Simulation summary

## CF$_2$ on a fluorinated bixbyite In$_2$O$_3$(111) slab with 10.1 surface F per nm², coverage 0.56 per nm², intact
r2SCAN+rVV10 results
remark: electrons probably enter the slab's conduction band, so it's sensitive to the cell and method; a lower structure may have been missed; one of several forms of this termination
minimum C-F distance between adsorbate C and surface F: 1.40 Å
minimum C-O distance between adsorbate C and surface O: 1.33 Å
largest change in C-F bond length on adsorption: 0.026 Å